Calculated properties

Ta2SiC [P4/mmm] was studied in DFT (PBE), where its shear sound speed (polycrystalline) equals 3.132 km/s and its θ_D^el equals 429.1 K.